{"compound": "CoNi3", "space_group": "P6_3/mmc", "method": "r²SCAN", "states at the Fermi level per eV per atom of its element (Co 3d)": 1.23, "states at the Fermi level per eV per atom of its element (Ni 3d)": 1.18}
{"compound": "PtF3", "space_group": "R-3", "method": "r²SCAN", "mean Bader charge (Pt) [e]": 1.70, "mean Bader charge (F) [e]": -0.57}
{"compound": "PrMn2Ge2", "space_group": "I4/mmm", "method": "r²SCAN", "mean Bader basin volume (Pr) [Å³]": 21.1, "mean Bader basin volume (Mn) [Å³]": 14.5, "mean Bader basin volume (Ge) [Å³]": 23.1}
{"compound": "Cs6AuH3Br2", "space_group": "C2/m", "method": "r²SCAN+rVV10", "electron mass (along b) [m_e]": 0.32, "electron mass (along c) [m_e]": 0.67, "electron mass (normal to the bc plane) [m_e]": 42}
{"compound": "HfInH", "space_group": "P-6m2", "method": "r²SCAN", "width of hyperbolic range [eV]": 0.00, "mean interband ε2 from 800 to 2500 nm": 12}
{"compound": "Sr2MgIr3As4", "space_group": "P-4m2", "method": "r²SCAN", "absorption of a small sphere in water (400 to 700 nm) [μm²/μm³]": 26, "absorption of a small sphere in water (700 to 1350 nm) [μm²/μm³]": 7.9}
{"compound": "Mn7SiO12", "space_group": "I4_1/acd", "method": "r²SCAN+U", "bulk over shear modulus": 2.75, "longitudinal sound speed [km/s]": 7.54, "transverse sound speed [km/s]": 3.73, "mean sound speed [km/s]": 4.19, "Debye temperature [K]": 569, "minimum lattice thermal conductivity [W/(m K)]": 1.7}
{"compound": "SrY4Au5", "space_group": "P4/mmm", "method": "r²SCAN", "colour CIELAB (L*)": 71, "colour CIELAB (a*)": 8, "colour CIELAB (b*)": 15, "colour CIELAB (C*)": 18}
{"compound": "cubic double perovskite Sr2CdWO6", "space_group": "Fm-3m", "method": "r²SCAN", "mean Bader charge (Sr) [e]": 1.68, "mean Bader charge (Cd) [e]": 1.36, "mean Bader charge (W) [e]": 3.15, "mean Bader charge (O) [e]": -1.31}
{"compound": "CsBiBe2Br8", "space_group": "R-3", "method": "r²SCAN + SOC", "valence spin splitting [meV]": 0.00, "valence spin splitting coefficient α [eV Å]": 0.00, "conduction spin splitting [meV]": 0.00, "conduction spin splitting coefficient α [eV Å]": 0.00}
{"compound": "Y6BiP2Te3", "space_group": "C2/m", "method": "r²SCAN+rVV10", "electrons per atom (filled shells, Y 4d)": 2.1, "electrons per atom (filled shells, Bi 6s)": 1.6, "band centre from the Fermi level (filled shells, Bi 6s) [eV]": -11.37, "electrons per atom (filled shells, Bi 6p)": 3.8, "band centre from the Fermi level (filled shells, Bi 6p) [eV]": -2.72, "electrons per atom (filled shells, P 3p)": 4.0}
{"compound": "C13H17BO3", "space_group": "P-1", "method": "r²SCAN+rVV10 shifted to the HSE06 gap", "refractive index at long wavelengths": 1.65, "electronic permittivity": 2.73, "refractive index at 589 nm": 1.68, "birefringence at long wavelengths": 0.289, "birefringence at 589 nm": 0.331, "Abbe number": 28}
{"compound": "TlNi(BO3)2", "space_group": "R-3", "method": "r²SCAN+U", "magnetisation [T]": 0.12}
{"compound": "La2HfPd9", "space_group": "P4/mmm", "method": "r²SCAN", "states at Fermi level with spin-orbit coupling [per eV per atom]": 0.22}
{"compound": "AuIn2Te", "space_group": "Pmn2_1", "method": "r²SCAN+rVV10", "formation energy [eV per atom]": -0.24}
{"compound": "PbCo2F8", "space_group": "I-42m", "method": "r²SCAN+U", "energy above hull [meV/atom]": 25, "density [g/cm³]": 5.49, "formation energy with spin-orbit coupling [eV/atom]": -2.208}
{"compound": "SrBiBS4", "space_group": "P2_1/m", "method": "r²SCAN", "electron mass (along b) [m_e]": 0.29, "electron mass (at 15° from the normal to the ab plane) [m_e]": 0.83, "electron mass (at 15° from a) [m_e]": 3.9}
{"compound": "SrIrSn2", "space_group": "Cmcm", "method": "r²SCAN", "mean Bader charge (Sr) [e]": 1.37, "mean Bader charge (Ir) [e]": -1.51, "mean Bader charge (Sn) [e]": 0.07}
{"compound": "ScZrCoCu", "space_group": "F-43m", "method": "r²SCAN", "states at the Fermi level [per eV per atom]": 0.59}
{"compound": "C18H14N4O3", "space_group": "P-1", "method": "r²SCAN+rVV10", "mean Bader charge (C) [e]": 0.23, "mean Bader charge (H) [e]": 0.17, "mean Bader charge (O) [e]": -0.88, "mean Bader charge (N) [e]": -0.97}
{"compound": "La5Ni2Ge", "space_group": "I4/mcm", "method": "r²SCAN", "colour CIELAB (L*)": 81, "colour CIELAB (a*)": -1, "colour CIELAB (b*)": 1, "colour CIELAB (C*)": 1}
{"compound": "FeCo7Rh2", "space_group": "P-1", "method": "r²SCAN", "magnetic moment [μB per atom]": 1.79}
{"compound": "LaPdAuSn", "space_group": "P6_3mc", "method": "r²SCAN", "field gradient Vzz (La) [×10²¹ V/m²]": -2.15, "field gradient's asymmetry (La)": 0.00, "quadrupole coupling size (La) [MHz]": 10.7, "highest NQR line (La) [MHz]": 2.30, "field gradient Vzz (Pd) [×10²¹ V/m²]": 2.49, "field gradient's asymmetry (Pd)": 0.00}
{"compound": "La3Pd2Cu4", "space_group": "C2/m", "method": "r²SCAN", "volume [Å³ per atom]": 21.3}